Calculations on neutral antisite zinc on the phosphorus sublattice (Zn_{P}) in LiZnPS4 (I-4, no. 82) (35-atom cell) with GGA-PBEsol yield an average outward displacement of the defect's nearest neighbors of 0.181 Å and a greatest distance moved by any host atom of 0.275 Å.